First-principles data

[r2SCAN on HSE06 geometries] cubic boron nitride (F-43m), chromium replacing boron (CrB), charge -2, spin 5/2, about Td symmetry, nucleus: B with 4 N at 1.55 to 1.57 Å, 3.61 Å from the atom with the most spin, mean of 6 alike (remark: in a test radical the isotropic part was over 25% off the all-electron value): ¹¹B Fermi contact term A_iso = -0.01 MHz, A_dip(¹¹B) (A∥ = A_iso + 2A_dip) = 0.46 MHz
[r²SCAN] single O atom inserted into amorphous Ti60Ni40, one cell, ground-state site, nearest neighbors Ti at 1.99, 2.07, 2.07, 2.11, 2.14 and 2.19 Å, without ZPE correction (remark: not checked against measurements; a learned potential made the glass): solution energy per atom at the energetically most favourable site, relative to spin-triplet O2(g) = -5.92 eV